Calculated properties

ferroelectric orthorhombic hafnia, W_Hf defect, charge -2, spin 1, about C1 symmetry, nucleus: Hf with 8 O at 2.03 to 2.76 Å, 3.7 Å from the atom with the most spin; r²SCAN on HSE06 geometries (remark: hardly checked against measurements for such a metal; this charge is never the stable one; the electron may be partly the host's own; the isotropic part lacks core polarization); ¹⁷⁷Hf Fermi contact hyperfine interaction 7.59 MHz; axial part (A∥ − A_iso)/2 of the ¹⁷⁷Hf hyperfine tensor 0.23 MHz
HfZrO4 (HZO) (Pc), (Sc_Hf + C_O) complex, polar orthorhombic phase, Hf and Zr in alternate (001) planes, charge +2, spin 1/2, on the O site with 1 Hf and 2 Zr at a mean 2.11 Å, about C1 symmetry, nucleus: Hf with 7 O at 2.02 to 2.30 Å and 1 C at 2.66 Å, 2.66 Å from the atom with the most spin; r²SCAN on HSE06 geometries (remark: the isotropic part lacks core polarization); ¹⁷⁷Hf Fermi contact hyperfine interaction 6.55 MHz; axial part (A∥ − A_iso)/2 of the ¹⁷⁷Hf hyperfine tensor 0.30 MHz
HfSiO4 (I41/amd), B on Si's site next to N on O's site, charge -1, spin 1/2, about Cs symmetry, nucleus: Hf with 7 O at 2.12 to 2.30 Å and 1 N at 2.18 Å, 2.18 Å from the atom with the most spin; PBEsol on HSE06 geometries (remark: the isotropic part lacks core polarization); ¹⁷⁷Hf Fermi contact hyperfine interaction -22.7 MHz; axial part (A∥ − A_iso)/2 of the ¹⁷⁷Hf hyperfine tensor 1.25 MHz